amorphous In-Zn-O with In:Zn = 1:5, Zn atom (bonded to 3 O; to 4 O without the defect; 2.43 Å from the defect) at interstitial H (charge -1; as a hydroxyl; nearest metals Zn at 2.4 Å, Zn at 2.4 Å, Zn at 2.4 Å, Zn at 2.6 Å and Zn at 2.7 Å) by r²SCAN (remark: such values missed their lab check; a learned potential made the glass; metals trap two of the electrons, and in HSE06 such forms are almost never as stable as charge +1; includes a lasting rearrangement of the glass) -> QCC C_Q for Zn-67 24.0 MHz, electric field gradient asymmetry parameter 0.44
amorphous InGaZnO_x (In/Ga/Zn molar ratio 2/1/2), Zn atom (bonded to 4 O; 3.67 Å from the defect) at an O vacancy (charge +2; the missing O was bonded to 1 In, 1 Ga and 2 Zn; nearest metals Ga at 2.1 Å, Zn at 2.4 Å, In at 2.6 Å, Zn at 2.8 Å and In at 3.1 Å) by LAK on r²SCAN geometries (remark: such values missed their lab check; a learned potential made the glass; includes a lasting rearrangement of the glass) -> QCC C_Q for Zn-67 24.2 MHz
amorphous InGaZnO_x (In/Ga/Zn molar ratio 1/4/1), Zn atom (bonded to 5 O; 3.44 Å from the defect) at an O vacancy holding one H (charge +1; as H on metal; the missing O was bonded to 2 Ga and 1 Zn; nearest metals Ga at 1.9 Å, Ga at 1.9 Å, Zn at 2.3 Å, Zn at 3.6 Å and Zn at 3.7 Å) by r²SCAN (remark: such values missed their lab check; a learned potential made the glass) -> QCC C_Q for Zn-67 24.1 MHz, electric field gradient asymmetry parameter 0.39
amorphous In-Zn-O with In:Zn = 1:1, Zn atom (bonded to 4 O; 3.32 Å from the defect) at an O vacancy (charge +2; the missing O was bonded to 4 In; nearest metals In at 2.2 Å, In at 2.3 Å, In at 2.4 Å, In at 2.8 Å and Zn at 3.2 Å) by HSE06 on r²SCAN geometries (remark: such values missed their lab check; a learned potential made the glass; the sign means little, as η is near 1) -> QCC C_Q for Zn-67 -24.3 MHz
amorphous InGaZnO_x (In/Ga/Zn molar ratio 1/3/2), Zn atom (bonded to 4 O; to 3 O without the defect; 3.36 Å from the defect) at interstitial H (charge +1; as a hydroxyl; nearest metals Ga at 2.4 Å, Zn at 2.6 Å, Ga at 2.7 Å, Ga at 2.9 Å and Zn at 3.0 Å) by LAK on r²SCAN geometries (remark: such values missed their lab check; a learned potential made the glass) -> QCC C_Q for Zn-67 -36.4 MHz
amorphous InGaZnO$_{4}$ generated with a cooling rate of 3 K/ps, Zn atom (bonded to 4 O; 3.37 Å from the defect) at an O vacancy (charge +2; the missing O was bonded to 1 In and 1 Ga; nearest metals In at 2.3 Å, Zn at 2.9 Å, Ga at 3.1 Å, In at 3.2 Å and In at 3.3 Å) by LAK on r²SCAN geometries (remark: such values missed their lab check; a learned potential made the glass; includes a lasting rearrangement of the glass) -> QCC C_Q for Zn-67 -20.8 MHz
amorphous InGaZnO_x (In/Ga/Zn molar ratio 2/3/1), Zn atom (bonded to 5 O; 3.92 Å from the defect) at an O vacancy (charge 0; the missing O was bonded to 1 In and 2 Ga; nearest metals Ga at 1.5 Å, In at 1.9 Å, Ga at 2.4 Å, Ga at 3.3 Å and Ga at 3.7 Å) by LAK on r²SCAN geometries (remark: such values missed their lab check; a learned potential made the glass) -> QCC C_Q for Zn-67 14.3 MHz
amorphous Ga-Zn oxide (Ga:Zn = 2:1), Zn atom (bonded to 3 O; 3.98 Å from the defect) at an O vacancy holding one H (charge +1; as H on metal; the missing O was bonded to 2 Ga and 1 Zn; nearest metals Ga at 1.9 Å, Zn at 2.0 Å, Ga at 2.5 Å, Ga at 2.5 Å and Zn at 3.5 Å) by HSE06 on r²SCAN geometries (remark: such values missed their lab check; a learned potential made the glass; includes a lasting rearrangement of the glass) -> QCC C_Q for Zn-67 53.6 MHz